Computed values

[DFT-r2SCAN] a-InGaZnO4, O atom (bonded to 1 In, 1 Ga and 1 Zn; to 1 In, 2 Ga and 1 Zn without the defect; 3.74 Å from the defect) at interstitial H (charge -1; as a hydroxyl; nearest metals Zn at 2.4 Å, Ga at 2.5 Å, Ga at 2.7 Å, Zn at 2.9 Å and Zn at 2.9 Å) (remark: not checked against measurements; a learned potential made the glass; it may ionize in a larger cell; metals trap two of the electrons, and in HSE06 such forms are almost never as stable as charge +1; without the cell's charged background, about 0.2 eV higher per unit of positive charge; with the core hole its sign may differ): initial-state contribution to the O 1s binding energy shift from the average over O atoms in the defect-free film = 0.10 eV, ΔE_B(O 1s, initial state) with respect to the same site in the defect-free cell = -0.09 eV
[DFT-r2SCAN] In-Zn-O in the amorphous phase (In:Zn at. ratio 1:1), O atom (bonded to 3 In and 1 Zn; 3.34 Å from the defect) at an O vacancy (charge 0; the missing O was bonded to 2 In and 3 Zn; nearest metals Zn at 1.7 Å, In at 2.0 Å, Zn at 2.2 Å, Zn at 2.6 Å and In at 2.6 Å) (remark: not checked against measurements; a learned potential made the glass; with the core hole its sign may differ): initial-state contribution to the O 1s binding energy shift from the average over O atoms in the defect-free film = 0.10 eV, ΔE_B(O 1s, initial state) with respect to the same site in the defect-free cell = -0.15 eV
[DFT-r2SCAN] amorphous InGaZnO_x (In/Ga/Zn molar ratio 2/1/2), O atom (bonded to 2 In and 1 Ga; 2.79 Å from the defect) at an O vacancy (charge 0; the missing O was bonded to 1 In and 3 Zn; nearest metals Zn at 1.5 Å, Zn at 1.6 Å, In at 2.0 Å, Zn at 3.1 Å and Ga at 3.6 Å) (remark: not checked against measurements; a learned potential made the glass; with the core hole its sign may differ): initial-state contribution to the O 1s binding energy shift from the average over O atoms in the defect-free film = -0.05 eV, ΔE_B(O 1s, initial state) with respect to the same site in the defect-free cell = -0.17 eV
[DFT-r2SCAN] amorphous InGaZnO_x (In/Ga/Zn molar ratio 4/2/3), O atom (bonded to 2 In and 2 Zn; 3.18 Å from the defect) at an O vacancy holding one H (charge -1; as H on metal; the missing O was bonded to 2 In and 2 Ga; nearest metals In at 1.5 Å, Zn at 1.7 Å, In at 2.3 Å, Ga at 2.8 Å and Ga at 3.7 Å) (remark: not checked against measurements; a learned potential made the glass; metals trap two of the electrons, and in HSE06 such forms are almost never as stable as charge +1; without the cell's charged background, about 0.2 eV higher per unit of positive charge; with the core hole its sign may differ): initial-state contribution to the O 1s binding energy shift from the average over O atoms in the defect-free film = -0.28 eV, ΔE_B(O 1s, initial state) with respect to the same site in the defect-free cell = 0.06 eV